First-principles data

We ran SevenNet-l3i5 (machine-learned potential) on tetragonal Pd₆RhMn (space group #123) and found that its compression modulus is 159 GPa.

When trigonal Zr₂C (space group #164) (in the unit cell of Ti₂C) is calculated with r2SCAN meta-GGA, the compression modulus is 247 GPa.

When rhombohedral HgS (space group #160) (in the unit cell of CdS) is calculated with SOGGA, the compression modulus is 70 GPa. Experimentally, unstrained HgS (α (cinnabar), P3121) has a bulk modulus of 19.4 GPa (298 K).

We ran SOGGA11 on hexagonal MgCaGe (space group #189) and found that its compression modulus is 41 GPa.

When Mn2CoNi4 (space group Imm2) is calculated with MACE-MPA-0 (machine-learned potential), the compression modulus is 140 GPa.

When tetragonal Cu₃FeHf₄ (space group #123) is calculated with r2SCAN meta-GGA, the compression modulus is 140 GPa.

We ran HSE06 hybrid DFT on W2GaC (space group P63/mmc) and found that its compression modulus is 231 GPa.

When TaAu3 (space group I4/mmm) is calculated with HSE06 hybrid DFT, the compression modulus is 199 GPa.